Within r2SCAN+rVV10, antipolar orthorhombic (Pbca) HfO2 with Al on 12.5% of the cation sites and compensating vacancies on 3.12% of the O sites (clamped to the polar phase's (111) plane at 0% biaxial strain, in its own lowest orientation, one quasi-random Hf28Al4O62 cell) is found to have an average effective coordination number of Al of 5.3, an average bond length lav of Al of 1.947 Å, an average effective coordination number of Hf of 6.6, an average bond length lav of Hf of 2.126 Å, an average effective coordination number of O of 3.3 and an average bond length lav of O of 2.099 Å.